First-principles data

crystal, symmetry, case, functional, remark, surface energy [J/m²]
TlAg2GaTe4, I-4, (132) surface, r2SCAN+rVV10, may be polar, 0.44
Nd3TaO7(1 1 0) surface, C2221, -, r2SCAN, -, 1.12
Nb2Te(0 0 1) surface, P4/nmm, -, vdW-DF3-opt2, -, 0.26
cubic perovskite SrTaO3(2 2 1) surface, Pm-3m, -, r2SCAN+rVV10, -, 1.49
LaIn3(1 1 1) surface, Pm-3m, -, r2SCAN, -, 0.74
Ca4Ir6O19, I23, (110) surface, r2SCAN, -, 1.10
Pb5Zr2Ti3O15(0 1 0) surface, Cm, -, r2SCAN, -, 0.96
Al7BN8(0 2 3) surface, Cm, -, r2SCAN, -, 2.21
Ca2TiO4, I4/mmm, (110) surface, r2SCAN, -, 0.94
LaIrIn2(1 1 2) surface, Cmcm, -, r2SCAN, -, 0.89
ZnAl2Te4, I-4, (102) surface, r2SCAN+rVV10, -, 0.57
GaRuO4(1 0 0) surface, P2/c, -, r2SCAN, may be polar, 2.02
HfTa2Si6(1 0 0) surface, C222, -, r2SCAN, -, 2.13
ScRh2Sn2(1 0 0) surface, Pmmn, -, r2SCAN, -, 1.28
Nb48InSi15(1 0 -1) surface, P1, -, r2SCAN, -, 2.40
Y2Te2S(0 0 1) surface, Fddd, -, r2SCAN+rVV10, -, 0.52
HgIn4Se3, Pmn21, (210) surface, r2SCAN+rVV10, -, 0.36
monoclinic Ga2S3, Cc, (010) surface, r2SCAN+rVV10, -, 0.59
FeNi4Zn3, P4/mmm, (104) surface, r2SCAN, -, 1.77
tetragonal Cr2B(1 0 3) surface, -, spin-paired calculation, r2SCAN, -, 3.93
Na4Ge2Te5(2 0 1) surface, P-1, -, r2SCAN+rVV10, -, 0.34
Hf7NbN8(1 0 0) surface, Fm-3m, -, r2SCAN, -, 1.62
LiPdBi(1 1 0) surface, F-43m, -, r2SCAN, -, 0.68
Pd2Se(1 1 1) surface, Pnma, -, r2SCAN, -, 0.51
K2HgGeTe4(2 1 1) surface, I-42m, -, r2SCAN, -, 0.24
RbAlO2(1 0 0) surface, I-42d, -, r2SCAN, -, 1.23
SrMnSi2(1 3 0) surface, Cmcm, -, r2SCAN, -, 0.95
Er4AlS2, Cmcm, (130) surface, r2SCAN, -, 0.95
FeB-type NdPt(0 0 1) surface, -, -, r2SCAN, -, 1.12
NaAu2Sb2(1 1 1) surface, C2/m, -, r2SCAN+rVV10, perhaps lowered by a distortion, 0.56
Zn2Si2As3P, C2, (30-1) surface, r2SCAN, -, 0.85
HfRuSi(1 2 1) surface, Ima2, -, r2SCAN, -, 2.49